crystal	symmetry	system	functional	remark	result
BaGaNbO5	C2/c	-	DFT (PBEsol)	-	shear sound speed (polycrystalline) 2.323 km s⁻¹; Debye temperature from elastic constants 321.5 K
La4Sc	R-3m	pressurized to 1.5 GPa	DFT (PBEsol)	-	atomic volume 30.2 Å3/atom
Al4As3In2P3	P3m1	-	PET-OMAD-S (machine-learned potential)	-	atomic volume 23.3 Å3/atom
Ba8SbP3	Amm2	-	DFT-LDA	doubtful	near-Fermi-level density of states (DOS, window half-width ≈ 0.4 eV) 0.643 states/eV per atom
ordered ZnSnS1.5Se0.5	Cm	-	DFT (r2SCAN)	doubtful: it relaxed to a cell whose proportions differ from the given one's by over 8%	computed lowest direct band-gap energy E_dir 2.185 eV
Al3Ir2NiTi3	P-62m	(0001) plane strained biaxially by +4.5%, remaining dimensions unchanged	hybrid DFT (HSE06)	-	minimum optical phonon frequency ω_min at the Γ point (imaginary modes negative) 91.36 cm-1
MgCdInBi	Pmmm	-2.4% uniaxial strain along [001]	hybrid DFT (HSE06)	without LO-TO splitting	highest Γ-point phonon frequency 166 cm-1
Ga2LaYZn2	P-3m1	-	HSEsol	-	near-Fermi-level density of states (DOS, window half-width ≈ 0.2 eV) 0.405 states/eV per atom
Be2Hg5Te7	R3m	-	hybrid DFT (HSE06)	-	computed lowest direct band-gap energy E_dir 0.366 eV; reciprocal of the direction-averaged inverse hole effective mass 0.105 m_0
Y4AgAl3	Pmmm	-	DFT (PBEsol)	-	atomic volume 22.9 Å3/atom
wolframite InTaO4	P2/c	-1% uniaxial strain along [010]	DFT-LDA	-	computed band gap 3.55 eV
zinc selenide (ZnSe)	P42/mnm	-	rev-vdW-DF2	-	total energy per atom referenced to the zinc-blende (B3) structure 61.55 meV/atom
Pb2AlTaO6	Fm-3m	at 3 GPa	DFT (PBEsol)	-	minimum optical phonon frequency ω_min at the Γ point (imaginary modes negative) 18.97 cm-1
ordered VS0.5SeTe0.5	P3m1	-	HSE06+D3(BJ)	-	total magnetic moment per atom 0.43 Bohr magnetons per atom
NiSi2Ti	Pmn21	-	rSCAN	-	near-Fermi-level density of states (DOS, window half-width ≈ 0.2 eV) 0.341 states/eV per atom
HfZrRu2Sb2	P-4m2	-	DFT (r2SCAN)	-	minimum optical phonon frequency ω_min at the Γ point (imaginary modes negative) 88.17 cm-1